| Compound | Functional | Remark | Result |
|---|---|---|---|
| amorphous Ga9Ge37Se54 | DFT-HSE06 | a learned potential made the glass | computed gap without tail states 2.05 eV |
| amorphous Si0.85Y0.09Al0.06OxNy (N/(N+O) = 0.37) | DFT-r2SCAN | a learned potential made the glass | static dielectric constant 6.59 |
| amorphous Ge44Sb24Se32 | r2SCAN+rVV10 | a learned potential made the glass | density 5.243 g/cm³; Young's modulus 37.4 GPa; mean coordination 3.19; mean bond length 2.577 Å; formation energy -0.00651 eV/atom |
| amorphous Al0.68La0.26Ti0.06O1.53 | DFT-r2SCAN | a learned potential made the glass | static dielectric constant 13.7 |